When alpha-tin (Fd-3m, cubic) is calculated with MACE-MPA-0 (machine-learned potential), the longitudinal wave velocity of the polycrystalline aggregate is 3.026 km/s, the transverse acoustic velocity v_T in polycrystalline form is 1.394 km/s and the Θ_D (elastic) is 141.8 K. In the lab, Sn (Fd-3m) shows a Debye temperature of 210 K (gray, calorimetric, low-temperature limit). In the lab, Sn (I41/amd) shows a longitudinal speed of sound of 3380 m/s (293 K) and a transverse speed of sound of 1.7 km/s (approximate).

We ran DFT-PBE on Zn2SiGeP4 (I-4, tetragonal) and found that its longitudinal wave velocity of the polycrystalline aggregate is 6.305 km/s, its transverse acoustic velocity v_T in polycrystalline form is 3.717 km/s and its Θ_D (elastic) is 452.4 K.

When zinc-blende tin carbide is calculated with MACE-MPA-0+D3(BJ) (machine-learned potential), the longitudinal wave velocity of the polycrystalline aggregate is 5.738 km/s, the transverse acoustic velocity v_T in polycrystalline form is 2.684 km/s and the Θ_D (elastic) is 358.9 K.

When In4AlGaN6 (Cm) is calculated with PET-OMat-S (machine-learned potential), the longitudinal wave velocity of the polycrystalline aggregate is 6.065 km/s, the transverse acoustic velocity v_T in polycrystalline form is 3.345 km/s and the Θ_D (elastic) is 457.3 K.